Computed values

When BaSr2IrO6 (C2/m) is calculated with MACE-MPA-0 (machine-learned potential) (remark: doubtful: the cell and its end members may not have kept one structure), the energy of mixing from Ba3IrO6 and Sr3IrO6 in the C2/m structure is 55.15 meV/atom.